First-principles data

* calcium nitride chloride [P6_3/mmc], V_Cl[0] defect, periodic cell with 32 atoms: DFT-PBEsol total spin moment ms of the cell 1 μ_B, highest spin moment of any atom 0.018 μ_B
* Ti2Ru3Ga [P-3m1]: r2SCAN+SOC DOS within ~0.4 eV of EF 0.545 states/eV per atom
* MgZnTe2, (110) film, about 11 Å thick: HISS calculated minimum vertical band gap 3.333 eV
* Sr4RuGaO8 [Cmmm], Sr_i[0] defect, 28-site supercell, all Δμ = 0 relative to the elemental phases: SevenNet-0 (machine-learned potential) (remark: not the ground state) defect formation energy 0.69 eV
* Sc3In3Ga2N8 [Cm], neutral In-on-Ga antisite (5-fold site), 48-atom cell, from the pure elements: DFT (LDA) (remark: doubtful: it includes the strain energy of another functional's geometry) defect formation energy 0.39 eV
* HfCoNiSi3 [R3m], Pt_Ni defect, 1 out of 4: DFT-r2SCAN (remark: doubtful: the average over energy may be far from the value at the Fermi level itself, and can even change the other way) DOS within ~0.4 eV of EF 0.310 states/eV per atom
* VMnGaC [P-3m1], N_i[0] defect, 32-site supercell, all Δμ = 0 relative to the elemental phases: WC (remark: doubtful: it includes the strain energy of another functional's geometry) defect formation energy 0.80 eV
* K2NaInBr4 [P2/m], Ca substituting for Na, 1 in 4: DD-r2SCANH calculated largest Eg near the Fermi energy 3.973 eV, calculated HOMO-LUMO energy gap ΔEHL 0.000 eV, total spin moment ms of the cell 1 μ_B, highest spin moment of any atom 0.077 μ_B
* LaPtSn2 [P2_1/m], Bi_Sn defect (site 1 of 3), 1 out of 16: DFT-HSE06 substitution energy 0.39 eV
* Co2Cu2Al3 [I4mm], Cu_Al[0] defect (next to 5 Al, 5 Co and 4 Cu), periodic cell with 35 atoms: DFT-PBEsol avg. 1NN radial relaxation around the defect (+ outward, − inward) -0.008 Å, largest atomic shift in the host crystal 0.069 Å
* Li2RaSiS4(100) slab [I-42m], 6.6 Å thick layer: DFT-HSE06 calculated band gap 3.73 eV
* CZTS [I-4], Si_S defect, 1 out of 16: PET-OMat-S (machine-learned potential) substitution energy 2.42 eV
* IrBiO4(001) slab [P2_1/c], 11.0 Å thick layer: DFT-r2SCAN DOS within ~0.2 eV of EF 0.555 states/eV per atom
* strontium dialuminate [C2/c], Ni_Al defect (site 1 of 2), 1 out of 8: DFT-HSE06 substitution energy 5.87 eV
* TiCo3Al2 [P4/mmm]: DFT-PBEsol compression modulus 188 GPa
* TiWMo2Co12 [P-6m2], vanadium on the Mo site, 1 out of 6: DFT-PBEsol DOS within ~0.4 eV of EF 0.953 states/eV per atom
* CuFe4NiO8 [C2/m], Mn_Fe defect (4-fold site), with 12.5% manganese: DFT-r2SCAN (remark: doubtful) a-axis length 10.23 Å, b lattice parameter 5.945 Å, c-axis lattice parameter 5.915 Å, average bond length at the dopant site (4 nearest neighbors) 1.933 Å, atomic volume change ΔΩ/Ω0 -0.136 %
* PdPbF6 [R-3m]: PET-MAD-S 1.6 (machine-learned potential) VRH shear modulus G 21.49 GPa, modulus of elasticity (Hill average) 58.14 GPa, C11 79.68 GPa, C12 55.55 GPa, C13 46.20 GPa, C33 150.0 GPa
* SnSiO3 [R-3], neutral Sn interstitial, 30-atom cell, from the pure elements: DFT-r2SCAN defect formation energy 2.55 eV
* SrZnO2 [P3121], N substituting for O, 1 in 18: DFT-HSE06 calculated HOMO-LUMO energy gap ΔEHL 2.255 eV, total spin moment ms of the cell 1 μ_B, highest spin moment of any atom 0.676 μ_B
* Pd4Te [P-42_1c]: vdW-DF3-opt1 (remark: doubtful: it includes the strain energy of another functional's geometry) formation energy per atom -0.11 eV/atom
* Ca2Cu4Si3P [P4mm], Se_P defect, 1 out of 4: DFT-PBEsol DOS within ~0.4 eV of EF 0.253 states/eV per atom
* Zr2Ni2GeSb [Fdd2], Ta_Zr defect, 1 out of 8: AM05 DOS within ~0.4 eV of EF 0.475 states/eV per atom
* CaLa2SbN [P4/mmm], V_N[0] defect, periodic cell with 40 atoms: DFT-PBEsol DOS within ~0.4 eV of EF 0.745 states/eV per atom